amorphous InGaZnO4 (cooled at 3 K/ps), O atom (bonded to 3 In; 3.92 Å from the defect) at an O vacancy holding one H (charge -1; as H on metal; the missing O was bonded to 2 In and 1 Ga; nearest metals Ga at 1.7 Å, In at 1.8 Å, In at 2.2 Å, Ga at 3.3 Å and Zn at 3.5 Å) by DFT (r2SCAN) (remark: not checked against measurements; a learned potential made the glass; it may ionize in a larger cell; metals trap two of the electrons, and in HSE06 such forms are almost never as stable as charge +1; without the cell's charged background, about 0.2 eV higher per unit of positive charge; with the core hole its sign may differ) -> initial-state O 1s binding energy relative to the average for oxygen in the defect-free film -0.75 eV, initial-state ΔBE(O 1s) vs. the same atom without the defect -0.03 eV
amorphous indium gallium zinc oxide with an atomic ratio of In:Ga:Zn = 1:1:2, O atom (bonded to 2 In, 1 Ga and 1 Zn; 3.65 Å from the defect) at interstitial H (charge -1; as a hydroxyl; nearest metals Ga at 2.5 Å, Zn at 2.8 Å, In at 2.9 Å, Ga at 3.0 Å and Zn at 3.3 Å) by DFT (r2SCAN) (remark: not checked against measurements; a learned potential made the glass; metals trap two of the electrons, and in HSE06 such forms are almost never as stable as charge +1; includes a lasting rearrangement of the glass; without the cell's charged background, about 0.2 eV higher per unit of positive charge; with the core hole its sign may differ) -> initial-state O 1s binding energy relative to the average for oxygen in the defect-free film 0.35 eV, initial-state ΔBE(O 1s) vs. the same atom without the defect 0.09 eV